{"formula": "O substituting for N at the Σ5 (210)[001] symmetric tilt grain boundary in rock-salt TiN", "case": "substituting on the most open N site, one solute atom per 0.80 nm²", "xc": "r2SCAN", "remark": "not checked against measurements", "energy change on moving the solute from a substitutional site in bulk TiN to the segregation site [eV]": -0.02}